Calculated properties

r2SCAN gives a two-dimensional structure of TiSn₃Se₈ (in-plane uniaxial ε = +0.75%, ⊥ shortest lattice translation) an electron affinity (EA) of 5.92 eV.
r2SCAN+rVV10 predicts that a two-dimensional structure of VCl₃ has an electron affinity (EA) of 6.12 eV.
r2SCAN gives a two-dimensional structure of WMoO₆ (remark: doubtful) an electron affinity (EA) of 7.58 eV.
LDA predicts that a two-dimensional structure of ScGeBiTe₄ (biaxial strain ε∥ = +1.5%) (remark: doubtful) has an electron affinity (EA) of 5.13 eV.